Simulation summary

We ran rev-vdW-DF2 on the (100) surface of WMoN2 (Imm2, orthorhombic) (t_film = 4.3 Å) and found that its calculated energy gap is 0.00 eV.
We ran PBE+rVV10L on the (0001) surface of NbGe2 (P6_222, hexagonal) (t_film = 4.5 Å) and found that its D(E) averaged from about 0.2 eV below to about 0.2 eV above EF is 0.756 states/eV per atom.
We ran PBEsol on the (10-10) surface of Ti2NbN3 (P-3m1) (7.8 Å film) and found that its surface energy per unit area is 2.85 J m-2.
When an As_Se center (site 4 of 5) in Hf3SSe5 (P3m1, trigonal) (with 20% arsenic) is calculated with LDA (remark: doubtful), the total spin magnetic moment of the cell is 0.045 μB and the max. atomic spin moment ms is 0.021 μB.
We ran PBE on a neutral V_O center in InAlO3 (R3c, rhombohedral) (40-atom host supercell, chemical potentials taken from the elemental phases) and found that its formation enthalpy is 4.57 eV.
When an In_Pd center in Pd (site fraction 1/27) is calculated with r²SCAN, the length of lattice vector a is 3.925 angstrom, the mean distance between the dopant and its 12 nearest neighbours is 2.782 angstrom and the volumetric strain based on volume per atom is 1.022 %.
When Ge substituting for Si (next to 1 Mo, 5 Si and 4 W) in WMoSi4 (Cmme) (12.5% Ge) is calculated with r²SCAN, the D(E) averaged from about 0.4 eV below to about 0.4 eV above EF is 0.101 states/eV per atom.
We ran r²SCAN on a neutral V_Al center (site 1 of 3) in D023 ZrAl3 (I4/mmm, tetragonal) (40-atom supercell) and found that its D(E) averaged from about 0.4 eV below to about 0.4 eV above EF is 0.304 states/eV per atom.
When Sb substituting for Mg (site 1 of 2) in Mg3ZnO4 (Cmmm) (under -1% of biaxial strain in the (001) plane ({110} on the underlying cubic axes), 16.7% Sb) is calculated with PBE (remark: doubtful), the total spin magnetic moment of the cell is 0.150 μB and the max. atomic spin moment ms is 0.029 μB.
When a (001) surface slab of CaSi (~10 Å thick) is calculated with r2SCAN+D4, the calculated energy gap is 0.00 eV.
We ran PBEsol+D3(BJ) on an O_N center (next to 3 Al and 1 In) in In2GaAl3N6 (Cm, monoclinic) (site fraction 1/18) (remark: doubtful: it includes the strain energy of another functional's geometry) and found that its substitutional energy is -1.03 eV.
When a Ga_Ge center (site 4 of 6) in Ge6STe5 (P1, triclinic) (site fraction 1/12) is calculated with PBEsol, the calculated largest Eg near the Fermi energy is 0.210 eV and the calculated HOMO-LUMO energy gap ΔEHL is 0.000 eV.
We ran MACE-MPA-0 (machine-learned potential) on a neutral N_i center in In3NAsSb (P3m1, trigonal) (24-atom host supercell, chemical potentials taken from the elemental phases) and found that its formation enthalpy is 0.00 eV.
When an Al_Si center (site 1 of 4) in HfTi3Si4 (Pm, monoclinic) (with 12.5% aluminum) is calculated with r²SCAN, the length of lattice vector a is 5.095 angstrom, the lattice constant b is 3.687 angstrom, the lattice parameter c is 6.635 angstrom, the mean distance between the dopant and its 9 nearest neighbours is 2.660 angstrom and the volumetric strain based on volume per atom is 1.573 %.
We ran PBEsol on Ge2Sb2SeSTe3 (Cm, monoclinic) and found that its density ρ is 5.842 g/cm^3, its mean NN distance is 2.695 angstrom, its length of lattice vector a is 13.08 angstrom, its lattice constant b is 5.784 angstrom, its lattice parameter c is 9.309 angstrom and its ∠(a, c) of the conventional cell is 134.6 °.
We ran PBE+D3(BJ) on W3S5Te (Cm, monoclinic) and found that its hole effective mass mh* harmonically averaged over directions is 0.775 m_0.
We ran PBE on an Al_B center in LiB2C4 (Cmmm, orthorhombic) (site fraction 1/8) and found that its D(E) averaged from about 0.4 eV below to about 0.4 eV above EF is 0.154 states/eV per atom.
When WMoTe4 (Pmmn) is calculated with rev-vdW-DF2, the volume is 25.4 Å^3/atom.
We ran HSE06 on the (11-20) surface of GaAl2As2Sb (P3m1, trigonal) (t_film = 8.3 Å) and found that its electron affinity χ is 3.95 eV.
When an atomically thin sheet of Zr2S2SeTe (Pm, monoclinic) (3L) is calculated with PBE+D3(BJ) (remark: doubtful), the D(E) averaged from about 0.2 eV below to about 0.2 eV above EF is 0.127 states/eV per atom.
We ran PBE+D3(BJ) on WMoSe4 (P-6m2, hexagonal) and found that its length of lattice vector a is 3.280 angstrom and its lattice parameter c is 12.76 angstrom.
When a Cd_In center in InLiO (P4/mmm, tetragonal) (at a (001) biaxial strain of -1.5% (ordered structure's axes), site fraction 1/8) is calculated with rev-vdW-DF2, the D(E) averaged from about 0.4 eV below to about 0.4 eV above EF is 0.202 states/eV per atom.
We ran LDA on a neutral V_Ni center in wolframite-type NiWO4 (24-atom supercell) (remark: not the ground state) and found that its total spin magnetic moment of the cell is 4 μB and its max. atomic spin moment ms is 1.171 μB.
When In substituting for Li in Pd3Li (Pm-3m) (1 in 8) is calculated with PET-OMat-S (machine-learned potential), the substitutional energy is -0.46 eV.